DFT results

Compound & Space group & Functional & Shear modulus [GPa] & Young's modulus [GPa] \\
\hline
Ga2Ir2Tm3Ho5 & #216 & r2SCAN meta-GGA & 33 & 86 \\
CsHf11Bi3 & C2/m & r²SCAN+rVV10 & 23 & 60 \\
Pb8Cd(BO3)6 & R-3 & r2SCAN meta-GGA & 12 & 33 \\
Ga3Sc2Dy3O12 & #1 & r2SCAN meta-GGA & 90 & 235 \\
Ca8O9 & #71 & r²SCAN+rVV10 & 38 & 102 \\
CoTiP & #62 & r2SCAN meta-GGA & 142 & 352 \\
Co2Sn13 & P-1 & r2SCAN meta-GGA & 24 & 62 \\
Sn2AlCuAs4 & #121 & r2SCAN meta-GGA & 36 & 92 \\
HgRbF3 & #62 & r²SCAN+rVV10 & 11 & 30 \\
Ir5Sr9O24 & #167 & r2SCAN meta-GGA & 42 & 107 \\
Au2Ti3C2 & #186 & r2SCAN meta-GGA & 71 & 187 \\
CdBeCa3As2S2 & #166 & r²SCAN+rVV10 & 42 & 102 \\
NaSiTe2 & #2 & r²SCAN+rVV10 & 12 & 29 \\
Hf9N10 & P-1 & r2SCAN meta-GGA & 169 & 416 \\
Ra4Sb3 & #220 & DFT (PBEsol) & 13 & 33 \\
Pb26CsHSe26 & #225 & r2SCAN meta-GGA & 22 & 57 \\